| Formula | Symmetry | Case | Theory | Remark | Isotropic part of the surface stress tensor (positive for tension) [N/m] |
|---|---|---|---|---|---|
| (110)-oriented MgGa₅O₈ surface | F-43m | terminated by half a layer of O, with half a layer of Ga, half a layer of O and MgGa₃O₄ beneath | r2SCAN | - | 2.4 |
| Y3Ir2PdSn3 | P-62m | (10-10) surface, ending in half a plane of YPdSn over Sn | r2SCAN | - | 1.3 |
| (211)-oriented Cs surface | Im-3m | Cs-terminated, with Cs beneath | r2SCAN | - | 0.0 |
| (101)-oriented BaPd₂Sb₂ surface | I4/mmm | Sb-terminated, with Pd beneath | r2SCAN+rVV10 | - | 1.1 |
| (001)-oriented Ta₂V₂C₃ surface | C2/m | V-terminated, with C beneath | r2SCAN | - | 1.9 |
| (010)-oriented BaAg₂SnS₄ surface | I222 | terminated by 2 S, with BaAg₂Sn beneath | r2SCAN | - | 0.7 |
| (010)-oriented CrB-type SrGe surface | Cmcm | Sr-terminated, with Ge beneath | r2SCAN | - | 0.7 |
| (11-20)-oriented Ba₃W₂O₉ surface | R-3c | Ba₃O₂-terminated, with O beneath | r2SCAN | - | 0.7 |
| (11-20)-oriented Mn₂Co₄GaSi surface | R-3m | Mn₂Co₄GaSi-terminated, with Mn₂Co₄GaSi beneath | r2SCAN | - | 0.9 |
| (001)-oriented Ca₅Mg₄Rh₄ surface | I4/m | Ca₅Mg₄Rh₄-terminated, with Ca₅Mg₄Rh₄ beneath | r2SCAN | - | 0.9 |
| (110)-oriented Cr₃Al surface | Pm-3n | terminated by half a layer of Al, with 2 Cr beneath | r2SCAN | - | 0.9 |
| (10-12)-oriented hexagonal SrNiO₃ surface | P6₃/mmc | terminated by 2 O, with SrO beneath | r2SCAN+U | - | 0.7 |
| (001)-oriented CuScAs₂O₇ surface | C2 | terminated by half a layer of O, with As beneath | r2SCAN | - | 1.1 |
| (001)-oriented LaRhS₃ surface | Pnma | S-terminated, with La beneath | r2SCAN | - | 0.6 |
| (10-110)-oriented TlPrTe₂ surface | R-3m | Te-terminated, with TlPr beneath | r2SCAN+rVV10 | 4f levels left out | 0.2 |
| BaSrZn3 | Cmcm | (170) surface, ending in Zn over BaZn | r2SCAN+rVV10 | - | 0.1 |
| (110)-oriented Ti₄C₃N surface | Pm-3m | terminated by half a layer of Ti₂C₂, with Ti₂CN beneath | r2SCAN | - | 0.5 |
| (001)-oriented NbFe₆Al₅ surface | Immm | Fe₂Al₂-terminated, with NbFe₂Al beneath | r2SCAN | - | 0.9 |
| (100)-oriented zinc blende BP surface | - | terminated by half a layer of P, with B beneath | r2SCAN | - | 1.1 |
| (100)-oriented Cu₃N surface | Pm-3m | terminated by half a layer of Cu, with Cu₂N beneath | r2SCAN | - | 1.6 |
| KCN | Pmmn | (100) surface, ending in half a plane of KCN over KCN | r2SCAN | - | 0.1 |
| (0001)-oriented delta′-NbN surface | - | terminated by half a layer of Nb, with N beneath | r2SCAN | - | -2.6 |
| (013)-oriented Mg₆Sn₂Ge surface | Immm | Mg-terminated, with 2 Mg beneath | r2SCAN | - | 0.4 |
| (001)-oriented HgSnS surface | P2₁/m | Hg-terminated, with S beneath | r2SCAN+rVV10 | - | 0.3 |